DFT results

According to PBE+D3(BJ), an ultrathin sheet of WSSe (space group R3m) (1 monolayer) (remark: doubtful) has an IP of 5.03 eV. According to HSE06, TiSi3C4(11-20) surface (space group P3m1) (film 6.3 angstroms in thickness) has an IP of 5.48 eV. At the PW91 level, the (001) surface plane of AgReO4 (silver(I) perrhenate) (space group I4_1/a) (film 8.7 angstroms in thickness) shows an IP of 7.47 eV. At the HSE06@PBE level, a slab cut parallel to the (100) plane of ZrO2 (zirconium(IV) oxide) (≈8-Å-thick layer) shows an IP of 8.53 eV. According to PBE+D3, Ga3PAs2(100) surface (space group Imm2) (film 8.0 angstroms in thickness) has an IP of 5.11 eV. At the PBE0@PBE level, In2TeS(100) surface (space group Pmn2_1) (film 8.4 angstroms in thickness) shows an IP of 6.05 eV. According to PBEsol, 3C-carborundum(110) surface (space group F-43m) (d_slab = 12.3 Å, hydrogen termination) has an IP of 5.05 eV. According to PBE, InSc2N3(100) surface (space group C2/m) (film 20.4 angstroms in thickness) has an IP of 3.94 eV.